Simulation summary

Formula  Symmetry  System  Theory  Remark  Result
W4S5Se3  Pm  neutral vacancy on the W sublattice (V_W) (site 2 of 4), 24-atom host supercell  HSE06  -  calculated HOMO-LUMO energy gap ΔE_HL 0.092 eV
InGaSe2  R3m  Pb dopant on an In site (Pb_In), substitution level 1/7  vdW-DF-C09  -  calculated HOMO-LUMO energy gap ΔE_HL 0.000 eV
Ge7Si  Pmm2  +3% in-plane biaxial strain, (100)-oriented (pseudocubic {110})  SCAN  -  calculated HOMO-LUMO energy gap ΔE_HL 0.000 eV
α-VSO5  -  neutral H interstitial defect (H_i), 28-atom host supercell  HSE06  -  calculated HOMO-LUMO energy gap ΔE_HL 2.663 eV; total spin magnetic moment of the cell 5 Bohr magnetons; maximum site-projected spin moment 1.853 Bohr magnetons
WMoS2Se2  P-3m1  Fe dopant on a W site (Fe_W), substitution level 1/6  PBE+D3(BJ)  doubtful: the moment doesn't fit the electron count, so bands are partly filled on this k-mesh  calculated HOMO-LUMO energy gap ΔE_HL 0.000 eV
In6PAs5  P3m1  Ga substituting for In (site 2 of 6), 1 in 24  PBEsol  -  calculated HOMO-LUMO energy gap ΔE_HL 0.000 eV
Sn2GeSi5  Cm  Al substituting for Si (site 1 of 3), 20% Al  r2SCAN  -  calculated HOMO-LUMO energy gap ΔE_HL 0.000 eV
tantalum(V) oxide (Ta2O5)  Cmmm  N dopant on an O site (N_O) (site 3 of 3), substitution level 1/20  HSE06@PBE  -  calculated HOMO-LUMO energy gap ΔE_HL 2.482 eV; total spin magnetic moment of the cell 1 Bohr magnetons; maximum site-projected spin moment 0.248 Bohr magnetons
PdCu2O4  C2/c  neutral vacancy on the O sublattice (V_O), 28-atom host supercell  PBEsol  -  calculated HOMO-LUMO energy gap ΔE_HL 0.000 eV
Sn4GeC3  P-43m  B substituting for Ge, 1 in 4  mBJ  -  calculated HOMO-LUMO energy gap ΔE_HL 0.000 eV
CdZn2O3  P63mc  -  PBEsol  -  calculated HOMO-LUMO energy gap ΔE_HL 0.078 eV
HfPdSi  Pnma  As dopant on a Si site (As_Si), with 25% arsenic  r2SCAN  -  calculated HOMO-LUMO energy gap ΔE_HL 0.000 eV
SiGe  Pmma  Ta substituting for Si, 1 in 16  rSCAN  -  calculated HOMO-LUMO energy gap ΔE_HL 0.000 eV
ZGP (ZnGeP2)  P-4m2  neutral vacancy on the Ge sublattice (V_Ge), 32-atom host supercell  PBE  -  calculated HOMO-LUMO energy gap ΔE_HL 0.000 eV
GaAlAsSb  P3m1  -  LAK  -  calculated HOMO-LUMO energy gap ΔE_HL 0.149 eV
Sn3Si3N8  P-6  neutral vacancy on the N sublattice (V_N) (next to 1 Si), 28-atom host supercell  PBEsol  -  calculated HOMO-LUMO energy gap ΔE_HL 0.000 eV
Ge3Si3N8  P-6  neutral Si-on-N antisite (next to 3 Si), 28-atom cell  HSE06  doubtful: a missing or small moment may come from starting with too little spin, or none  calculated HOMO-LUMO energy gap ΔE_HL 0.000 eV
Ge5Si3  P3m1  neutral H interstitial, 32-atom cell  MS2  -  calculated HOMO-LUMO energy gap ΔE_HL 0.000 eV
PbSn3O8  Cmmm  -  PBE  -  calculated HOMO-LUMO energy gap ΔE_HL 0.000 eV
hexagonal lithium iodate  -  N dopant on an O site (N_O), with 5.56% nitrogen  HSE06@PBE  -  calculated HOMO-LUMO energy gap ΔE_HL 2.123 eV; total spin magnetic moment of the cell 1 Bohr magnetons; maximum site-projected spin moment 0.286 Bohr magnetons
NaLaW2O8  C2  neutral W vacancy (site 1 of 2), 24-atom cell  HSE06@PBE  -  calculated HOMO-LUMO energy gap ΔE_HL 2.207 eV; total spin magnetic moment of the cell 2 Bohr magnetons; maximum site-projected spin moment 0.308 Bohr magnetons
GaAl2PAs2  P3m1  neutral vacancy on the As sublattice (V_As) (next to 1 Al and 3 Ga), 24-atom host supercell  PBEsol  -  calculated HOMO-LUMO energy gap ΔE_HL 0.000 eV
GeSi5  P3m1  In dopant on a Ge site (In_Ge) (site 2 of 2), substitution level 1/6  PBE  -  calculated HOMO-LUMO energy gap ΔE_HL 0.000 eV
TaNb2P3  C2  Mo dopant on a Nb site (Mo_Nb) (site 1 of 3), with 25% molybdenum  PBE  -  calculated HOMO-LUMO energy gap ΔE_HL 0.000 eV